When CaAgTe2 [C2/m] is calculated with DFT-r2SCAN, the formation energy from the elements is -0.91 eV per atom.
We ran DFT-PBEsol on Ti2CoPd5 [Cmcm] and found that its formation energy from the elements is -0.57 eV per atom.